Calculated properties

a-InGaZnO4 (cooling rate 3 K/ps), Zn atom (bonded to 5 O at 1.91 to 2.27 Å), pristine, quenched model 8
functional: r2SCAN
remark: such values missed their lab check; a learned potential made the glass
⁶⁷Zn quadrupole coupling constant (C_Q): 16.7 MHz
EFG asymmetry parameter η: 0.42